First-principles data

When K2NaBi [P63/mmc] is calculated with MS0 (remark: doubtful: it includes the strain energy of another functional's geometry), the E_form is -0.41 eV per atom.